the study of a defect (r²SCAN, against HSE06's band edges) gives In on Ge's site in Ag2CdGeS4 [Pna21] a ΔE<sub>f</sub> of the defect at midgap under optimal growth conditions for its formation of 0.57 eV.

r2SCAN meta-GGA predicts that Ti2NiAl3 [P63/mmc] has a crystal density of 4.40 g/cm^3, an energy relative to competing phases of -1 meV atom⁻¹, an atomization energy per atom of 4.68 eV atom⁻¹ and an electronic density of states at the Fermi level N(E<sub>F</sub>) of 0.55 per eV per atom.

r2SCAN meta-GGA gives La2Ga6Al [P-3m1] an E<sub>form</sub> of -0.58 eV atom⁻¹.

r2SCAN meta-GGA gives V7Ge [Im-3m] a shear elastic modulus of 72 GPa and a Young's modulus E of 192 GPa.

r2SCAN meta-GGA predicts that a (021)-oriented surface of orthorhombic InCu<sub>3</sub>O<sub>6</sub> [Cmmm, no. 65] has an ionization energy of 6.13 eV.

r²SCAN, against HSE06's band edges predicts that Zn in an interstitial position in triclinic CaSi<sub>2</sub>O<sub>5</sub> has a donor ionization energy of 2.53 eV and a distance of the deepest charge transition level from the closer band edge of 2.63 eV.

r²SCAN+rVV10 predicts that orthorhombic UGdTe<sub>6</sub> [Amm2, no. 38] has an atomic volume of 30.5 A^3/atom.

r²SCAN+rVV10 predicts that a (001)-oriented surface of orthorhombic ScLaSi<sub>3</sub> [Cmcm, no. 63] has a surface energy γ of 1.08 J/m².